DFT results

compound & functional & remark & thermochemical threshold at 0 K [eV] \\
\hline
the gas-phase dissociative electron attachment e⁻ + Ta(NMe2)3 → Ta(NMe2)2⁻ + NMe2 & r2SCAN-D4//ωB97X-D3(BJ) & not checked against measurements & 3.50 \\
gas-phase dissociative ionization e⁻ + MoMeCl3 → MoCl3 + CH3⁺ + 2 e⁻ & CCSD(T)//ωB97X-D3(BJ) & not checked against measurements & 12.05 \\
the gas-phase dissociative electron attachment e⁻ + OsCp2 → OsCp + Cp⁻ & ωB97M-V//ωB97X-D3(BJ) & not checked against measurements; a structure keeps a stray imaginary mode & 5.01 \\
the gas-phase dissociative electron attachment e⁻ + GeMe2(tBu) → GeMe2⁻ + tBu & r2SCAN-D4//ωB97X-D3(BJ) & not checked against measurements & 0.94 \\